Simulation summary

GGA-PBE gives CHfN2Nb2 (space group P3m1) (+3% biaxial strain in the (0001) plane, other dimensions held) a mean density of states in a window of roughly ±0.2 eV centred on E_F of 0.410 states/eV per atom.
r2SCAN meta-GGA gives cubic Nb3Sn a mean density of states in a window of roughly ±0.2 eV centred on E_F of 1.427 states/eV per atom.
GGA-PBEsol predicts that Ag2AuCuIn (space group R3m) (remark: doubtful) has a mean density of states in a window of roughly ±0.2 eV centred on E_F of 0.268 states/eV per atom.
r2SCAN meta-GGA predicts that CuO6SbSr2 (space group Fm-3m) has a mean density of states in a window of roughly ±0.2 eV centred on E_F of 0.309 states/eV per atom and a largest local spin magnetic moment μ_spin of 0.000 μ_B.
optB86b-vdW predicts that PW (space group P6_3/mmc) (at 2.5 GPa, started as NiAs type) has a mean density of states in a window of roughly ±0.2 eV centred on E_F of 0.382 states/eV per atom, an average band velocity magnitude at E_F of 6.723 10⁵ m/s and an enthalpy relative to the WC-type phase of 67.78 meV per atom.
GGA-PBEsol gives CoAl (space group C2/m) (spins ferromagnetic) a mean density of states in a window of roughly ±0.2 eV centred on E_F of 0.731 states/eV per atom, a spin polarization around the Fermi energy of -22.28 % and a largest local spin magnetic moment μ_spin of 0.497 μ_B.
RPBE gives a 2D form of Bi2Ga4Se6Te3 a mean density of states in a window of roughly ±0.2 eV centred on E_F of 0.206 states/eV per atom.
GGA-PBEsol predicts that Fe2PdMn (space group P3m1) (+2% biaxial strain in the (0001) plane, other dimensions held) (remark: not the ground state; doubtful) has a mean density of states in a window of roughly ±0.2 eV centred on E_F of 1.319 states/eV per atom, an average band velocity magnitude at E_F of 2.373 10⁵ m/s, a spin polarization around the Fermi energy of -18.84 %, a largest local spin magnetic moment μ_spin of 2.487 μ_B, a strain-induced change in total energy of 19.46 meV per atom and an average in-plane stress (σ_xx + σ_yy)/2 (tensile > 0) of 9.906 GPa.
BLYP predicts that V2SnGe (space group Pmmm) (at 8 GPa) has a mean density of states in a window of roughly ±0.2 eV centred on E_F of 0.817 states/eV per atom and an average band velocity magnitude at E_F of 3.702 10⁵ m/s.
rVV10 predicts that FeO3Tl (space group R-3c) (no spin) has a mean density of states in a window of roughly ±0.2 eV centred on E_F of 1.207 states/eV per atom.
SCAN gives Sb4Zn (space group P2_1/c) (remark: doubtful) a mean density of states in a window of roughly ±0.2 eV centred on E_F of 0.113 states/eV per atom.
GGA-PBE gives S4SnTi (space group Cmmm) a mean density of states in a window of roughly ±0.2 eV centred on E_F of 0.130 states/eV per atom.
GGA-PBE gives Se4SnW (space group P-6m2) (+2.4% biaxial strain in the (0001) plane) a mean density of states in a window of roughly ±0.2 eV centred on E_F of 0.264 states/eV per atom.
GGA-PBE gives Co2FeAl (space group P4/mmm) (remark: doubtful) a mean density of states in a window of roughly ±0.2 eV centred on E_F of 0.286 states/eV per atom and a spin polarization around the Fermi energy of 40.20 %.
GGA-PBE predicts that TiNbO4 (space group P-4m2) (at 6 GPa) has a mean density of states in a window of roughly ±0.2 eV centred on E_F of 0.696 states/eV per atom, a spin polarization around the Fermi energy of 88.60 % and a largest local spin magnetic moment μ_spin of 0.364 μ_B.
GGA-PBEsol gives CN2Ta6 (space group C2/m) a mean density of states in a window of roughly ±0.2 eV centred on E_F of 0.382 states/eV per atom.
GGA-PBEsol predicts that B2CdSbSc6 (space group P4/mmm) (on the lattice of Sc6InB2Sb) has a mean density of states in a window of roughly ±0.2 eV centred on E_F of 0.774 states/eV per atom.
vdW-DF-cx predicts that Ag2Cu4Ni (space group I4mm) (at 8 GPa) has a mean density of states in a window of roughly ±0.2 eV centred on E_F of 0.332 states/eV per atom.
GGA-PBE predicts that Ta2NbSi6 (space group C222) (remark: doubtful: the average over energy may be far from the value at the Fermi level itself, and can even change the other way) has a mean density of states in a window of roughly ±0.2 eV centred on E_F of 0.372 states/eV per atom.
DFT-LDA predicts that AgNi2Sn (space group Fm-3m) has a mean density of states in a window of roughly ±0.2 eV centred on E_F of 0.540 states/eV per atom and an average band velocity magnitude at E_F of 6.376 10⁵ m/s.
GFN1-xTB (tight binding) predicts that Mo2Nb2SSe5 (space group Pm) (+2.4% biaxial strain in the (001) plane, other dimensions held) has a mean density of states in a window of roughly ±0.2 eV centred on E_F of 0.525 states/eV per atom, a strain-induced change in total energy of 9.544 meV per atom and an average in-plane stress (σ_xx + σ_yy)/2 (tensile > 0) of 2.993 GPa.
rev-vdW-DF2 gives Pb2Se3Zn (space group I4/mmm) (remark: doubtful) a mean density of states in a window of roughly ±0.2 eV centred on E_F of 0.052 states/eV per atom.
GGA-PBEsol predicts that W6PtAl (space group Pm-3) has a mean density of states in a window of roughly ±0.2 eV centred on E_F of 0.376 states/eV per atom.
GGA-PBEsol predicts that GeSiTi (space group Fdd2) (-1.6% biaxial strain in the (001) plane) has a mean density of states in a window of roughly ±0.2 eV centred on E_F of 0.353 states/eV per atom, a strain-induced change in total energy of 11.14 meV per atom and an average in-plane stress (σ_xx + σ_yy)/2 (tensile > 0) of -7.251 GPa.